Calculated properties

At the r²SCAN level, Br$_{\mathrm{i}}$ migration in ordered zinc-blende InGaAs$_{2}$ (-1 charge state) (remark: not checked against measurements) shows a migration barrier (within the (0 0 1) plane) of 0.98 eV.
At the r2SCAN with HSE06 band edges level, a nitrogen-on-oxygen substitution in rhombohedral SrTiO$_{3}$ (space group R-3c) (remark: further charges may be stable; By its imaginary polar vibration the perfect crystal would distort at 0 K, and these numbers are for the undistorted form) shows a unpaired electrons (charge +3) of 2, a unpaired electrons (charge +2) of 1 and a unpaired electrons (charge -1) of 0.00.
According to r2SCAN+rVV10, monoclinic SbAs$_{2}$P (space group Pm) has a volume of 23.8 Å³ per atom.
At the HSE level, a tungsten-site vacancy in rhombohedral Ba$_{3}$W$_{2}$O$_{9}$ (space group R-3c) (remark: further charges may be stable) shows a transition level above valence band (+4/+3) of 0.50 eV, a transition level below conduction band (+4/+3) of 4.51 eV, a transition level above valence band (+3/+2) of 0.92 eV, a transition level below conduction band (+3/+2) of 4.09 eV, a transition level above valence band (+2/+1) of 1.30 eV and a transition level below conduction band (+2/+1) of 3.71 eV.
At the r2SCAN+rVV10 level, monoclinic TaWTe$_{4}$ (space group Cm) shows an exfoliation energy of 23.1 meV/Å², an exfoliation energy of 89 meV/atom, an exfoliation energy without relaxing the layer of 28.4 meV/Å², a layer states at Fermi level of 0.24 per eV per atom and a layer step in vacuum level of 0.01 eV.
According to r²SCAN, Ga in dilute solid solution in η-AuSn$_{4}$ (space group Ccce) (remark: it replaces Sn) has a heat of solution at saturation of 0.16 eV and a change of volume of -7.9 Å³ per solute atom.
At the r2SCAN with HSE06 band edges level, a manganese-on-zirconium substitution in rhombohedral Ba$_{2}$Zr$_{7}$O$_{16}$ (space group R-3) (3a (0, 0, 0)) shows a zero phonon line (hole capture at charge -1) of 2.94 eV, a relaxation energy (hole capture at charge -1) of 1.22 eV, a mean phonon energy (hole capture at charge -1) of 62 meV, a lower bound on the Huang Rhys factor (hole capture at charge -1) of 19.8, a classical barrier to nonradiative capture (hole capture at charge -1) of 0.61 eV and an emission peak if radiative (hole capture at charge -1) of 1.72 eV.
At the r²SCAN level, the vacancy–hydrogen complex (V$_{\mathrm{Hf}}$–H$_{\mathrm{i}}$) in hafnon (HfSiO$_{4}$) (remark: the host may rearrange around v_Hf–H_i(+2); the host may rearrange around v_Hf(+1)) shows a binding energy (positive if they attract) (v_Hf(+1) + H_i(+1) → v_Hf–H_i(+2)) of 1.51 eV.
At the HSE level, interstitial H in AgAlSeS (space group Cc) shows a transition level above valence band (+1/-1) of 1.71 eV and a transition level below conduction band (+1/-1) of 0.98 eV.
According to HSE, Li on Mg's site in MgS2O7 (space group P-1) (site 1a at 0 0 0) (remark: further charges may be stable) has a transition level above valence band (0/-1) of 0.78 eV and a transition level below conduction band (0/-1) of 7.08 eV.
At the HSE level, Pd$_{\mathrm{i}}$ migration in monoclinic ZrO$_{2}$ (+2 charge state) (remark: this method missed its lab check) shows a migration barrier (within the (1 0 0) plane) of 3.54 eV.
At the r2SCAN+rVV10 level, a random solid solution of Mo$_{0.85}$Zr$_{0.15}$S$_{2}$ (space group R3m) shows a formation energy of -1.03 eV per atom.
At the HSE level, Te on Bi's site in Bi6TeO12 (space group R-3) shows a transition level above valence band (+1/-1) of 2.18 eV and a transition level below conduction band (+1/-1) of 1.35 eV.
According to r²SCAN, Co$_{\mathrm{i}}$ migration in diamond-cubic C (+1 charge state, unpaired electrons: 2) has a migration barrier (in all three dimensions) of 0.80 eV.
At the r²SCAN level, the (10-10) surface of V$_{2}$CP MAX phase (space group P6$_{3}$/mmc) (P (out of V$_{2}$P) termination above 2 V (out of V$_{2}$P) and 2 C) shows an outer atoms move out from slab middle (P) of 0.10 Å.
At the HSE level, Zr on Pr's site in Pr4Ga2O9 (space group P21/c) (site 4e at 0.47 0.59 0.19) (remark: 4f levels left out) shows a transition level above valence band (+1/-1) of 4.47 eV and a transition level below conduction band (+1/-1) of 0.68 eV.
At the HSE level, an antimony-on-tin substitution in trigonal Ti$_{2}$SnO$_{6}$ (space group P-31m) shows a transition level above valence band (+1/-1) of 3.06 eV and a transition level below conduction band (+1/-1) of 0.41 eV.
According to HSE, the nitrogen–silicon complex (N$_{\mathrm{O}}$–Si$_{\mathrm{La}}$) in hexagonal La$_{2}$O$_{3}$ (space group P-3m1) has a metastable transition level above valence band (+4/+3) of 1.61 eV, a metastable transition level below conduction band (+4/+3) of 3.70 eV, a metastable transition level above valence band (+2/+1) of 2.41 eV, a metastable transition level below conduction band (+2/+1) of 2.90 eV, a metastable transition level above valence band (+1/0) of 1.79 eV and a metastable transition level below conduction band (+1/0) of 3.52 eV.
At the r2SCAN with HSE06 band edges level, a tellurium-site vacancy in arsenopyrite-type RuSbTe (space group P2$_{1}$/c) (remark: further charges may be stable) shows a transition level above valence band (+2/+1) of 0.03 eV, a transition level below conduction band (+2/+1) of 1.04 eV, a transition level above valence band (+1/0) of 0.35 eV, a transition level below conduction band (+1/0) of 0.72 eV, a transition level above valence band (0/-2) of 0.69 eV and a transition level below conduction band (0/-2) of 0.38 eV.
At the r²SCAN level, the (0001) surface of trigonal CaBiRuO$_{6}$ (space group P-31c) (half a layer of Ca termination above 3 O) shows a filled surface states above valence top of 0.43 eV and a tensile surface stress averaged over directions of -2.5 N/m.
At the r²SCAN level, the (10-10) surface of hexagonal NiTa$_{3}$S$_{6}$ (space group P6$_{3}$22) (half a layer of Ta$_{2}$S$_{4}$ termination above NiTa$_{2}$S$_{4}$) shows a moment within spheres of topmost atoms (Ni) of 0.77 μB.
At the r2SCAN+rVV10 with HSE06 band edges level, Al vacancy in InAl4Sb5 (space group Imm2) (site 4d at 0 0.4 1.0) (remark: further charges may be stable) shows a unpaired electrons (charge +1) of 0.00, a unpaired electrons (charge -1) of 2, a unpaired electrons (charge -2) of 1 and a unpaired electrons (charge -3) of 0.00.
At the HSE level, a silicon-site vacancy in orthorhombic Si$_{2}$N$_{2}$O (space group Cmc2$_{1}$) (remark: the host may rearrange around v_Si(-2); v_Si can rearrange into a lower defect) shows a net spin moment (charge -2) of 0 μB.
At the r²SCAN level, a neutral sulfur-site vacancy in monoclinic Ag$_{2}$V$_{3}$TeS$_{6}$ (space group Pm) (S-rich growth conditions, 2c site at fractional coordinates (0.67, 0.33, 0.35)) (remark: ends as Te on S's site beside a vacancy of Te) shows a formation energy of 1.81 eV.
According to HSE, a potassium-on-barium substitution in rhombohedral Ba$_{3}$ZnPtO$_{6}$ (space group R-3c) (remark: further charges may be stable) has a transition level above valence band (0/-1) of 0.41 eV and a transition level below conduction band (0/-1) of 3.90 eV.
According to r2SCAN with HSE06 band edges, a phosphorus-on-silicon substitution in walstromite (BaCa$_{2}$Si$_{3}$O$_{9}$) (Wyckoff position 2i (0.23, 0.74, 0.48), at the chemical potential limit that most favours the defect) has a formation energy with Fermi level at valence band top (charge +1) of -2.98 eV and a formation energy with Fermi level at valence band top (charge -1) of 6.42 eV.
At the r2SCAN with HSE06 band edges level, a nickel-on-aluminum substitution in wurtzite AlN (space group P6$_{3}$mc) (under the most favorable growth conditions for the defect) shows a formation energy with Fermi level at valence band top (charge +3) of 2.46 eV, a formation energy with Fermi level at valence band top (charge +2) of 1.97 eV, a formation energy with Fermi level at valence band top (charge +1) of 2.07 eV, a formation energy with Fermi level at valence band top (charge 0) of 2.85 eV, a formation energy with Fermi level at valence band top (charge -1) of 5.53 eV and a formation energy with Fermi level at valence band top (charge -2) of 10.34 eV.
At the r2SCAN on a learned potential's paths level, N$_{\mathrm{i}}$ migration in hexagonal Ni$_{3}$N (space group P6$_{3}$22) (path: the easiest) shows a migration barrier of 1.58 eV.
According to HSE, the (510) surface of monoclinic Zn$_{4}$MnS$_{5}$ (space group Cm) (Zn$_{4}$MnS$_{5}$ termination above Zn$_{4}$MnS$_{5}$, from the bulk band edges) has an ionization potential of 6.65 eV.
According to r2SCAN with HSE06 band edges, a hydrogen interstitial defect in normal spinel MgAl$_{2}$O$_{4}$ has an emission width at 300 K (hole capture at charge -1) of 0.86 eV.
According to HSE, Mn$_{\mathrm{i}}$ migration in rutile GeO$_{2}$ (+3 charge state, unpaired electrons: 4) has a migration barrier (along [0 0 1]) of 0.63 eV.
At the r²SCAN level, the (0001) surface of Mn2GeC (space group P63/mmc) (ending in half a plane of Ge over Mn) shows an outer atoms move out from slab middle (Ge) of 0.01 Å.